compound, symmetry, theory, E_form [eV/atom]
HfTa2O6, P4_2/mnm, DFT-r2SCAN, -3.09